When Y$_3$Cu$_2$Ag [#123] (at the lattice parameters of Y$_3$Au$_2$Ag) is calculated with r²SCAN, the resistivity times mean free path, ρλ (along c) is 15.70 10⁻¹⁶ Ω m².